Computed values

r2SCAN run on Dy5Tl3 (space group No. 140) finished: D(EF) with spin-orbit interaction = 0.56 per eV per atom
r²SCAN+rVV10 run on CICl2F3 (space group Cmce) finished: effective electron mass in the b direction = 2.1 m0, electron effective mass along the c axis = 9.2 m0, electron mass parallel to the a-axis = 13 m0
r²SCAN+rVV10 run on Cs2(OH)Br (space group No. 11) finished: hole eff. mass (b direction) = 3.1 m0, c-axis hole effective mass = 9.1 m0
r2SCAN run on Mg5AgAu4 (space group No. 123) finished: enthalpy of formation = -0.53 eV/atom
r²SCAN+U+rVV10 run on CrSb2F12 (space group No. 2) finished: modulus of the Cr atomic spin moment with SO coupling = 3.16 Bohr magnetons, spin contribution to the total magnetic moment with SOC = 4.00 μB per formula unit
r2SCAN run on TiCo6Ge6 (space group No. 191) finished: bulk modulus = 191 GPa
r2SCAN run on Er2RuIn (space group No. 123), Ru-99 Mossbauer data finished: Ru Mössbauer isomer shift with respect to ruthenium metal = -0.12 mm/s, quadrupole coupling eQV_zz at the Ru site = 0.42 mm/s, Vzz at the Ru nucleus = 5.47 ×10²¹ V/m², EFG asymmetry parameter η at the Ru site = 0.00
r²SCAN+rVV10 run on BAsO3 (space group No. 2) finished: number of 2p electrons per oxygen atom in filled states = 4.9, normalized first moment of the occupied O 2p projected density of states about the VBM = -3.67 eV